Formula & Symmetry & Case & Method & Remark & Result \\
\hline
Al$_3$Pd$_2$ & P-3m1, trigonal & 0.2 at.% excess Al & RPBE + dilute-defect thermodynamics & the same calculation in r2SCAN missed its lab check on diffusion in compounds & Q$_{eff}$ for basal-plane diffusion via Al vacancies at 300 °C, E$_f$ + E$_m$ 2.87 eV; Q$_{eff}$ for basal-plane diffusion via Pd vacancies at 300 °C, E$_f$ + E$_m$ 2.40 eV; E$_a$,eff(Al_i, basal, 300 °C), formation + migration 1.10 eV; E$_a$,eff(Pd_i, basal, 300 °C), formation + migration 2.66 eV \\
amorphous In-Ga-Zn-O (In:Ga:Zn = 10:1:1) & - & O atom (bonded to 3 In and 1 Zn; to 2 In and 1 Zn without the defect; 2.46 Å from the defect) at interstitial H (charge -1; as H on metal; nearest metals In at 1.9 Å, In at 2.0 Å, Ga at 2.8 Å, Ga at 3.0 Å and In at 3.1 Å) & LAK on r2SCAN geometries & such values missed their lab check; a learned potential made the glass; usually not the lowest form at this charge & ¹⁷O QCC (C_Q) -3.20 MHz \\
OsLu$_3$ & Pnma, orthorhombic & r2SCAN structure, axes c < a < b & PBEsol + Boltzmann transport with a constant relaxation time & the same calculation in r2SCAN missed its lab check on Hall coefficients for a constant mean free path & ordinary Hall coefficient for B ∥ a and ω$_{cτ}$ ≪ 1 at 295 K (R$_H$ < 0 for electrons) -4.02 ×10⁻¹⁰ m³/C; ordinary Hall coefficient R$_0$ at 295 K in a weak field parallel to b (negative for electron-like carriers) -9.33 ×10⁻¹⁰ m³/C; low-field ordinary R$_H$ (295 K, H ∥ c) -6.13 ×10⁻¹⁰ m³/C; ordinary Hall coefficient R$_0$ in the weak-field limit at 295 K, averaged over directions (negative for electron-like carriers) -6.49 ×10⁻¹⁰ m³/C \\
Ta(NH$_2$)F* → Ta(NH$_2$)* + F* on the N-terminated ε-TaN(10-11) surface & - & - & RPBE//rev-vdW-DF2 & - & activation energy from the adsorbed reactant 1.02 eV \\
H-covered Ru(0001) (θ = 1 ML, fcc sites) & - & C atom (in C4HF6; bonded to 3 F and C) of reacted hexafluorobutadiene (turned into C4HF6 (with H from the slab, on Ru)), coverage 0.99 per nm² & r2SCAN ΔSCF on r2SCAN+rVV10 geometries & its lab check passed, but had no case like this; other products may be lower & binding energy E$_b$ of the carbon 1s level with respect to the Fermi energy after calibration to one experimental line 291.23 eV \\
ligand redistribution ScCl$_3$(g) + Al(C$_2$H$_5$)$_3$(g) → Sc(C$_2$H$_5$)Cl$_2$(g) + Al(C$_2$H$_5$)$_2$Cl(g) & - & - & collision-limit rate theory on PBE0-D3(BJ)//ωB97X-D3(BJ) & not checked against measurements; no saddle was found, and the real rate may be far lower; the pair may be trapped as a complex & common logarithm of an upper bound on the second-order rate coefficient in cm³ molecule⁻¹ s⁻¹ at 100 °C in the infinite-pressure limit -11.6; common logarithm of an upper bound on the second-order rate coefficient in cm³ molecule⁻¹ s⁻¹ at 200 °C in the infinite-pressure limit -11.0; common logarithm of an upper bound on the second-order rate coefficient in cm³ molecule⁻¹ s⁻¹ at 300 °C in the infinite-pressure limit -10.5; common logarithm of an upper bound on the second-order rate coefficient in cm³ molecule⁻¹ s⁻¹ at 400 °C in the infinite-pressure limit -10.2 \\
alpha-Al2O3 & R-3c & In on Al's site, charge -2, In relaxed off the site, no free-carrier scattering, averaged over directions & HSE06 (partly with r2SCAN force constants) + T-matrix and Boltzmann transport & the same calculation in r2SCAN missed its lab check on dopants that give free carriers; the defect's scattering is probably a little low; may not be converged in the phonon mesh & defect concentration n$_d$ that lowers κ$_L$ by 10% at 300 K 1.4e+19 cm⁻³; defect concentration n$_d$ that lowers κ$_L$ by 50% at 300 K 2.3e+20 cm⁻³ \\
clean W(110) surface & - & reaction [CH2O]* + Ru(EtCp)2 → EtCp* + [CH2O]Ru(EtCp)* (Ru(EtCp)2 = bis(ethylcyclopentadienyl)ruthenium) at a full inhibitor layer of trimethoxy(propyl)silane (bound by Si(nPr)(OMe)3 → SiC5H13O2* + CH2O* + ½ H2; 2.0 per nm²), 1.48 nm² cell, gas at 10 Pa & transition-state theory on optB88-vdW//r2SCAN+rVV10 & not checked against measurements; from a constrained structure, not a true saddle; the final products' energy is unknown; with estimated vibrations & log10 of the site-normalized net reaction rate in s⁻¹ at 150 °C, with competing channels neglected -53.7; log10 of the site-normalized net reaction rate in s⁻¹ at 250 °C, with competing channels neglected -43.5; log10 of the site-normalized net reaction rate in s⁻¹ at 350 °C, with competing channels neglected -36.8 \\